Calculated properties

Calculations on AmAtF (P4/nmm) with r2SCAN+rVV10 yield an electron occupation of the 2p subshell per fluorine atom of 5.5 and a centre of gravity of the occupied F 2p states with respect to the top of the valence band of -7.56 eV. With r2SCAN+U, we obtain for KZn2NpCl8 (R-3, rhombohedral) an electron occupation of the 3p subshell per potassium atom of 6.0, a centre of gravity of the occupied K 3p states with respect to the top of the valence band of -13.08 eV, an electron occupation of the 3d subshell per zinc atom of 10, a centre of gravity of the occupied Zn 3d states with respect to the top of the valence band of -6.26 eV, an electron occupation of the 6d subshell per neptunium atom of 1.6 and an electron occupation of the 5f subshell per neptunium atom of 4.2.